DFT results

## PdCuAl2 (#123), point defect Cu(Al)⁰, 32-atom simulation cell
r2SCAN results
mean radial displacement of the defect's first coordination shell (positive outward): 0.026 angstrom
maximum displacement of a host atom from its unrelaxed position: 0.073 angstrom

## Mg2RhAu (#123), point defect V(Rh)⁰, 32-atom simulation cell
r2SCAN results
mean radial displacement of the defect's first coordination shell (positive outward): -0.005 angstrom
maximum displacement of a host atom from its unrelaxed position: 0.061 angstrom

## RbAg2PS2Se2 (C2), neutral Se-on-S antisite, 32-atom cell
PBEsol results
remark: doubtful: the result may have an error that comes from the set-up or the analysis
mean radial displacement of the defect's first coordination shell (positive outward): 0.068 angstrom

## Pt3Cu5 (#166), point defect Pt(Cu)⁰ (site 2 of 3), 32-atom simulation cell
r2SCAN results
mean radial displacement of the defect's first coordination shell (positive outward): 0.032 angstrom
maximum displacement of a host atom from its unrelaxed position: 0.043 angstrom

## Hf5MoN6 (P-6m2), neutral Hf-on-Mo antisite, 48-atom cell
r2SCAN results
mean radial displacement of the defect's first coordination shell (positive outward): 0.036 angstrom
maximum displacement of a host atom from its unrelaxed position: 0.036 angstrom

## TaRhCuGa (F-43m), neutral Ga vacancy, 32-atom cell
r2SCAN results
mean radial displacement of the defect's first coordination shell (positive outward): -0.521 angstrom
maximum displacement of a host atom from its unrelaxed position: 1.088 angstrom

## seligmannite (CuPbAsS3), point defect As(S)⁰ (site 4 of 4), 24-atom simulation cell
r2SCAN results
mean radial displacement of the defect's first coordination shell (positive outward): 0.090 angstrom
maximum displacement of a host atom from its unrelaxed position: 0.145 angstrom

## La3Ga3Al (#2), point defect Al(Ga)⁰ (next to 1 Al and 1 Ga), 28-atom simulation cell
r2SCAN results
mean radial displacement of the defect's first coordination shell (positive outward): 0.018 angstrom
maximum displacement of a host atom from its unrelaxed position: 0.039 angstrom

## ordered CdSe0.5Te0.5 (#8), point defect V(Te)⁰ (site 2 of 2), 32-atom simulation cell
r2SCAN results
mean radial displacement of the defect's first coordination shell (positive outward): -0.146 angstrom
maximum displacement of a host atom from its unrelaxed position: 0.866 angstrom

## CdHg2Zn3Se6 (#25), point defect V(Se)⁰ (site 5 of 6), 24-atom simulation cell
r2SCAN results
mean radial displacement of the defect's first coordination shell (positive outward): -0.186 angstrom
maximum displacement of a host atom from its unrelaxed position: 1.796 angstrom

## In5Ga3Te8 (I4/mmm), neutral Te vacancy (next to 1 Ga and 5 In), 32-atom cell
r2SCAN results
mean radial displacement of the defect's first coordination shell (positive outward): -0.204 angstrom
maximum displacement of a host atom from its unrelaxed position: 1.199 angstrom

## RhCoNi4Al6 (#25), point defect V(Ni)⁰ (site 4 of 4), 24-atom simulation cell
r2SCAN results
mean radial displacement of the defect's first coordination shell (positive outward): -0.065 angstrom
maximum displacement of a host atom from its unrelaxed position: 0.086 angstrom

## Y3Zn2Al7 (R-3m), neutral Al-on-Zn antisite, 48-atom cell
r2SCAN results
mean radial displacement of the defect's first coordination shell (positive outward): 0.038 angstrom
maximum displacement of a host atom from its unrelaxed position: 0.042 angstrom

## Sr5InAl8 (#166), point defect In(Sr)⁰ (18-fold site), 28-atom simulation cell
r2SCAN results
mean radial displacement of the defect's first coordination shell (positive outward): 0.006 angstrom
maximum displacement of a host atom from its unrelaxed position: 0.190 angstrom

## NbCuAl (#107), point defect Cu(Nb)⁰, 27-atom simulation cell
r2SCAN results
mean radial displacement of the defect's first coordination shell (positive outward): -0.018 angstrom
maximum displacement of a host atom from its unrelaxed position: 0.111 angstrom

## InGa2Al2P5 (Cm), neutral Ga vacancy (site 1 of 2), 30-atom cell
r2SCAN results
mean radial displacement of the defect's first coordination shell (positive outward): -0.065 angstrom
maximum displacement of a host atom from its unrelaxed position: 0.092 angstrom